DFT results

RbCoI4 [P-1, No. 2] / r²SCAN+U+rVV10 / mass density: 4.33 g/cc / signed distance to the hull of all other phases (positive above): 103 meV atom⁻¹
LiBe2BO4 [Pc, No. 7] / r2SCAN meta-GGA / mass density: 2.97 g/cc / signed distance to the hull of all other phases (positive above): 41 meV atom⁻¹ / cohesive energy: 6.07 eV atom⁻¹
Nb2CuC [P63/mmc] / r2SCAN meta-GGA / mass density: 7.77 g/cc / signed distance to the hull of all other phases (positive above): 197 meV atom⁻¹ / electronic DOS g(EF): 0.64 per eV per atom
HgIn2SeS3 [Ima2, No. 46] / r²SCAN+rVV10 / mass density: 6.01 g/cc / cohesive energy: 3.19 eV atom⁻¹
(C2H8N)2(Br2)Br2 [P-1, No. 2] / r²SCAN+D4 / mass density: 2.21 g/cc / signed distance to the hull of all other phases (positive above): 86 meV atom⁻¹
TmMnCo2Si2 [Pmn21, No. 31] / r2SCAN meta-GGA / mass density: 7.64 g/cc / signed distance to the hull of all other phases (positive above): 96 meV atom⁻¹ / electronic DOS g(EF): 0.38 per eV per atom
UPS [P4/nmm, No. 129] / r2SCAN meta-GGA / mass density: 8.34 g/cc / signed distance to the hull of all other phases (positive above): -77 meV atom⁻¹ / cohesive energy: 5.41 eV atom⁻¹ / electronic DOS g(EF): 0.46 per eV per atom
ThCoH3 [Cmcm, No. 63] / DFT (PBEsol) / mass density: 9.71 g/cc / electronic DOS g(EF): 0.35 per eV per atom